DFT results

layered hexagonal (held flat) AlN with Lu on 8.33% of the cation sites, clamped to the wurtzite phase's (0001) plane at +2% biaxial strain, one quasi-random Al44Lu4N48 cell by HSE06 on r2SCAN+rVV10 geometries (remark: not checked against measurements) => ΔE relative to the wurtzite film 263.3 meV per formula unit
anatase-type TiO₂ with Ti-site co-doping by 2 In and 1 W per 8 formula units, lowest arrangement found, stress-free, space group P1, the ideal anatase cell's axes a ≤ b by r2SCAN+rVV10 (remark: this method missed its lab check; the cell is polar, so this may be a frozen ferroelectric's response) => soft TO mode frequency for E ∥ a 138 cm⁻¹, frequency of the soft mode polarized along b 41 cm⁻¹, frequency of the c-polarised soft phonon 298 cm⁻¹, Δε_soft/ε_ion along a 0.26, relative contribution of the soft mode to the lattice dielectric constant along b 0.45, relative contribution of the soft mode to the lattice dielectric constant along c 0.07
SrAu₅ (space group P6/mmm, hexagonal), r2SCAN structure by r2SCAN + Boltzmann transport with a constant relaxation time (remark: this method missed its lab check on Hall coefficients for a constant mean free path) => ordinary Hall coefficient R0 at 295 K in a weak field parallel to a (negative for electron-like carriers) -0.276 ×10⁻¹⁰ m³/C, low-field ordinary Hall coefficient RH at 295 K for B ∥ c -1.92 ×10⁻¹⁰ m³/C, direction-averaged initial slope dρ_H/dB of the ordinary Hall resistivity at 295 K (negative if electron-like) -0.824 ×10⁻¹⁰ m³/C
gaseous Sn(SiH3)3⁺, cation of: tris(silyl)tin by ωB97M-V//ωB97X-D3(BJ) => multiplicity of the most stable spin state 1
reaction Ru(PhEt)(chd)* → Ru(chd)* + PhEt* on Ru(0001) precovered with 1.3 PhEt per nm², 1.59 nm² cell, PhEt: ethylbenzene, chd: 1,3-cyclohexadiene by r2SCAN+rVV10//rev-vdW-DF2 (remark: the same calculation in rev-vdW-DF2 missed its lab check on clean surfaces' barriers; the clean surface's value is doubtful; the saddle is mainly another motion than the bond's breaking) => change in transition-state energy from the clean surface, with both energies relative to the gas 0.48 eV
amorphous SiO2 with 4.1 OH per nm², trichloro(cyclopentadienyl)hafnium adsorbed on a full inhibitor layer of acetic acid (bound by AcOH + OH* → C2H3O2* + H2O; 3.4 per nm²), 1.45 nm² cell by transition-state theory on rev-vdW-DF2//r2SCAN+rVV10 (remark: not checked against measurements; one patch of a glass that a learned potential made; the slab has a lower form; with estimated vibrations) => Arrhenius parameter Ea of molecular desorption at 250 °C 0.73 eV, log10(k_des/s⁻¹) for molecular desorption at 150 °C 10.8, log10(k_des/s⁻¹) for molecular desorption at 250 °C 12.5
In₂O₃ in the amorphous phase, O atom (bonded to 3 In; 2.00 Å from the defect) at an O vacancy (charge +2; the missing O was bonded to 4 In; nearest metals In at 2.2 Å, In at 2.4 Å, In at 2.4 Å, In at 2.7 Å and In at 4.0 Å) by r2SCAN meta-GGA (remark: not checked against measurements; a learned potential made the glass; without the cell's charged background, about 0.2 eV higher per unit of positive charge; with the core hole its sign may differ) => ΔEB(O 1s, initial state) with respect to the pristine-film O average 0.29 eV, O 1s binding energy shift in the initial-state approximation, relative to the same atom without the defect 0.49 eV
interstitial O in amorphous In-Zn oxide (In:Zn = 1:1), at a site where it rests at charge 0 as a peroxide ion, with O bonded to In at 2.16 Å, In at 2.16 Å, and O bonded to Zn at 2.01 Å, In at 2.23 Å by HSE06 (relaxed in HSE06) (remark: a learned potential made the glass; not checked against measurements, and a related check on crystals missed; one site in one model) => effective electron correlation energy (U) -1.11 eV
CH2 adsorbed on amorphous Al2O3 with 7.2 OH per nm², coverage 0.90 per nm², intact by r2SCAN+rVV10 (remark: one small patch, and a learned potential made the glass; the surface is metastable, as it has a lower form; at best metastable, as a reacted form is lower in r2SCAN+rVV10; a bond of the surface opens) => substrate deformation energy E_def,sub 2.90 eV, E_def(adsorbate) 0.30 eV, interaction energy of the strained adsorbate and surface in the distortion/interaction analysis -5.58 eV, nonlocal dispersion contribution to the adsorption energy -0.19 eV, ΔE_ZPE on adsorption 0.27 eV, top harmonic vibrational wavenumber of the adsorbate 3061 cm⁻¹
mono-Cl-terminated Si(100)-(2×1) (one Cl bonded to each dimer atom), etch step (*Si)GeCl3 → *SiCl + GeCl2(g) (GeCl2 leaving; once the site has reacted with 2 Cl2; Ge in place of the reacting Si atom), 1.18 nm² cell by transition-state theory on HSE06-D3(BJ)//r2SCAN+rVV10 with a ωB97M-V cluster correction (remark: r2SCAN+rVV10 missed its lab check on barriers; includes the strain of a crowded layer) => log10 of the rate coefficient in s⁻¹ for crossing the activation barrier from an intermediate, 25 °C 9.9, log10 of the rate coefficient in s⁻¹ for crossing the activation barrier from an intermediate, 250 °C 11.2, log10 of the rate coefficient in s⁻¹ for crossing the activation barrier from an intermediate, 600 °C 11.8
InGaZnO₄ (space group P2/m, monoclinic), Fᵢ defect, Ga and Zn ordered in rows, charge +2, spin 3/2, about Cs symmetry, nucleus: O with 2 Ga at 1.82 to 2.10 Å and 2 Zn at 2.14 to 2.17 Å, 2.32 Å from the atom with the most spin by HSE06 hybrid DFT => local p-channel spin population (PAW-sphere projection) 0.285 electrons
amorphous indium gallium oxide (In:Ga = 1:1 in atomic ratio) with interstitial hydrogen, charge -1, with H bonded to In at 1.68 Å, and 2.53 Å from the nearest O by r2SCAN meta-GGA (remark: a learned potential made the glass; this method's wavenumbers just missed their lab check) => highest harmonic vibrational frequency of H 1925 cm⁻¹, QB(H) -0.29 e